Calculated properties

ordered Mg0.5Cd0.5Pd (space group No. 139) was studied in r2SCAN, where its formation energy equals -0.59 eV/atom.
Experimentally, CrH (P63/mmc) has a formation enthalpy of -6 kJ/mol, or -0.031 eV/atom (298 to 423 K). CrH (space group No. 194) was studied in r2SCAN, where its formation energy equals 0.04 eV/atom.
Experimentally, Na3P (P63/mmc) has a density of 1.75 g/cm³ (X-ray density). Within LAK, Na3P (space group Fm-3m) is found to have a ρ_calc of 2.07 g/cm³.
YNaRb2Cl6 (space group No. 225) was studied in r2SCAN+rVV10, where its formation energy equals -2.48 eV/atom.
Within r2SCAN, BeSc6SbP (space group No. 174) is found to have a ρ_calc of 3.87 g/cm³, a formation energy ΔEcp relative to the most competing phases of 48 meV/atom, a cohesion energy of 4.44 eV/atom and a Fermi-level density of states of 0.47 per eV per atom.
Within r2SCAN, TaNaF6 (space group No. 225) is found to have a ρ_calc of 3.62 g/cm³, a formation energy ΔEcp relative to the most competing phases of -67 meV/atom and a cohesion energy of 5.26 eV/atom.
Tl3CdF5 (space group P4/nmm) was studied in r2SCAN, where its r2SCAN electronic dielectric constant equals 3.85.
PbP2O6 (space group No. 2) was studied in r2SCAN+rVV10, where its formation energy equals -2.18 eV/atom.
Within r2SCAN, Ta3LuB8 (space group No. 191) is found to have a theoretical VBM–CBM gap of 0.00 eV.
Within r2SCAN, Li11Bi2I5 (space group R3m) is found to have a formation energy of -1.02 eV/atom.
NiCoOCN2 (space group No. 31) was studied in r2SCAN, where its net spin moment equals 0.00 Bohr magnetons per atom.
Co2F7 (space group No. 1) was studied in r2SCANh, where its theoretical Eg (direct) equals 2.40 eV and its ρ_calc equals 3.72 g/cm³.
Within r2SCAN+rVV10, Bi6Ca3Te2Cl8 (space group No. 164) (non-spin-polarized) is found to have a ρ_calc of 5.32 g/cm³ and a cohesion energy of 3.46 eV/atom.
Within r2SCAN+rVV10, Ta3Co2Si2Te2 (space group R3m) is found to have a theoretical VBM–CBM gap of 0.00 eV.
U3RaRb4O12 (space group No. 38) (non-spin-polarized) was studied in r2SCAN+rVV10, where its mean atomic volume equals 18.5 Å^3/atom.
In experiments on NaSbSe2 (β, NaCl type, high-temperature modification, Fm-3m), the density is 4.73 g/cm³ (X-ray density). Within r2SCAN+rVV10, NaSbSe2 (space group R-3m) is found to have a ρ_calc of 4.95 g/cm³ and a cohesion energy of 3.06 eV/atom.